Computed values

Cd6SnO8 [Fm-3m] was studied in DFT-HSE06, where its cell volume per atom equals 14 Å³ per atom. Within r²SCAN+rVV10, In3As2 [P-3m1] is found to have a cell volume per atom of 27 Å³ per atom. SrCo₇F₁₆ [Fm3̄m] was studied in DFT-HSE06, where its calculated band-gap energy equals 5.3 eV. BaLa₂MnO₅ [I4/mcm] was studied in r²SCAN+U, where its cell volume per atom equals 16 Å³ per atom. Within r²SCAN+rVV10, a (0 1 0) slab of VO₂F [P2₁2₁2₁] is found to have a surface energy σ of 0.2 J/m². SrO₂ [I4/mmm] was studied in MS2, where its density equals 4.74 g/cm³. As measured, it has a density of 4.78 g/cm³ (tetragonal, 298 K). Within DFT-r2SCAN, KTb₃Cu₈Si₈ [P4/mmm] is found to have a shear modulus μ of 67 GPa and a Young's modulus E of 167 GPa. Ca₂Re₂O₇ [Cmc2₁] was studied in DFT-r2SCAN, where its bulk modulus equals 138 GPa. Within DFT-r2SCAN, NaGdGe38Se8S32 [P1] is found to have a ΔHf of -0.3 eV/atom. Within DFT-r2SCAN, NbMo₅Si₂ [P4̄m2] is found to have a density of 8.78 g/cm³, a signed distance to the hull of all other phases (positive above) of 5 meV per atom, a cohesive energy Ec of 5.87 eV/atom and a N(EF) of 0.47 per eV per atom. Within DFT-r2SCAN, a (0 1 0) slab of Na₁₅CuSi₁₆O₁₆N₁₆ [P1] is found to have a surface energy σ of 0.5 J/m². Within DFT-PBEsol, Na₃Zr₁₂C₈O₈ [R3̄m] is found to have a ΔHf of -1.9 eV/atom. Ba₂(SO₄)₂·H₂O [P3₁] (start: r²SCAN, carriers: electrons) was studied in G0W0 from r²SCAN, with spin-orbit coupling where it matters, at 300 K, where its DOS mass of electrons mde from G0W0 quasiparticle bands equals 0.53 m0. Within r²SCAN+rVV10, TlDyP₂Se₆ [P2₁] is found to have a density of 5.81 g/cm³ and a signed distance to the hull of all other phases (positive above) of -44 meV per atom. Ta2FeOsAl2 [Cmcm] was studied in DFT-r2SCAN, where its current spin polarization P (majority minus minority) equals 0.00 %, its ħω_p (minimum over directions) equals 2.38 eV, its largest principal plasma frequency equals 2.45 eV, its bulk resistivity times mean free path, ρ0λ equals 21.3 10⁻¹⁶ Ω m², its resistivity–mean free path product along the most favorable axis equals 19.7 10⁻¹⁶ Ω m² and its ρ0λ along the worst transport axis equals 23.4 10⁻¹⁶ Ω m². Within DFT-r2SCAN, TiTa5Re10N24 [C2/m] is found to have a cell volume per atom of 11 Å³ per atom.